Computed values

crystal  space group  method  compression modulus [GPa]
Cl3MgTl  Pm-3m, #221  r²SCAN+rVV10  41
Ca2Bi  I4/mmm  DFT-r2SCAN  34